First-principles data

When Ti5Ni3 [P4/mmm] is calculated with DFT-r2SCAN, the mean atomic volume is 14.2 Å^3/atom.
We ran DFT-r2SCAN on Li2Al2SeS3 [C2, monoclinic] (remark: doubtful) and found that its hole effective mass mh* harmonically averaged over directions is 0.769 m₀.
When Cu3Ni3Sn2 [Fmmm, orthorhombic] is calculated with vdW-DF-cx, the density of states N(E) averaged over approximately EF ± 0.4 eV is 0.520 states/eV per atom.
We ran PET-OMAD-S+D3(BJ) (machine-learned potential) on Mg4Cd2Te3S3 [P1] and found that its mean atomic volume is 27.0 Å^3/atom.